{"formula": "bare Ru(0001)", "case": "reaction MoO2(acac)2 → MoO2(acac)* + acac* (MoO2(acac)2 = bis(acetylacetonato)dioxomolybdenum), 1.57 nm² cell", "xc": "RPBE//r2SCAN+rVV10", "remark": "r2SCAN+rVV10 missed its lab check on barriers; a higher saddle may lie on the way; an unconfirmed saddle", "transition-state energy relative to the separated reactants [eV]": 0.68}
{"formula": "clean W(110)", "case": "reaction [C4H9S]* + W(CO)6 → [C4H9S]W(CO)5* + CO at a full inhibitor layer of butanethiol (bound by BuSH → C4H9S* + ½ H2; 6.1 per nm²), 1.48 nm² surface unit cell", "xc": "rev-vdW-DF2//r2SCAN+rVV10", "remark": "not checked against measurements; a higher saddle may lie on the way; from a constrained structure, not a true saddle; the true top may be higher", "transition-state energy relative to the separated reactants [eV]": 3.32, "barrier height measured from the adsorbed state [eV]": 3.61}
{"formula": "(101)-oriented α-cristobalite SiO₂ with surface Si–H species at an areal density of 4.9 nm⁻²", "case": "reaction Si-H* + RuO4 → Si-(RuO4·H)*, 1.63 nm² surface unit cell", "xc": "optB88-vdW//r2SCAN+rVV10", "remark": "r2SCAN+rVV10 missed its lab check on barriers", "transition-state energy relative to the separated reactants [eV]": 0.07}
{"formula": "clean TiN(100) surface", "case": "reaction CCTBA → Co2(CO)6* + C6H10* (CCTBA = dicobalt hexacarbonyl tert-butylacetylene) at a full inhibitor layer of aniline (bound by aniline → C6H6N* + ½ H2; 4.5 per nm²), less one molecule per cell,, 1.78 nm² surface unit cell", "xc": "optB88-vdW//r2SCAN+rVV10", "remark": "not checked against measurements; from a constrained structure, not a true saddle; its electronic state is in doubt; the inhibitors move aside, over an unknown barrier", "transition-state energy relative to the separated reactants [eV]": 4.29, "barrier height measured from the adsorbed state [eV]": 5.37}
{"formula": "amorphous HfO₂ film surface with an areal OH density of 6.7/nm²", "case": "reaction O-H* + Hf(MeCp)2Me(OMe) → O-Hf(MeCp)2Me* + MeOH (Hf(MeCp)2Me(OMe) = methoxo(methyl)bis(methylcyclopentadienyl)hafnium) at a full inhibitor layer of ethanol (bound by EtOH + OH* → C2H5O* + H2O; 5.9 per nm²), 1.19 nm² surface unit cell", "xc": "rev-vdW-DF2//r2SCAN+rVV10", "remark": "not checked against measurements; a surface atom is drawn up, over an unknown barrier; an unconfirmed saddle; one patch of a glass that a learned potential made", "transition-state energy relative to the separated reactants [eV]": 2.06, "barrier height measured from the adsorbed state [eV]": 2.78, "change in transition-state energy on inhibition, inhibited minus uninhibited, most favourable site on each surface [eV]": 2.55}
{"formula": "clean Cu(111)", "case": "reaction Ru(tmm)(CO)3 → Ru(tmm)(CO)2* + CO* (Ru(tmm)(CO)3 = tricarbonyl(trimethylenemethane)ruthenium) at a full inhibitor layer of 1,2,4-triazole (bound by triazole → C2H2N3* + ½ H2; 5.4 per nm²), 1.48 nm² surface unit cell", "xc": "rev-vdW-DF2//r2SCAN+rVV10", "remark": "not checked against measurements; a spectator ligand has slipped on or left its metal; the inhibitors move aside, over an unknown barrier", "transition-state energy relative to the separated reactants [eV]": 1.94, "barrier height measured from the adsorbed state [eV]": 2.35, "change in transition-state energy on inhibition, inhibited minus uninhibited, most favourable site on each surface [eV]": 1.99}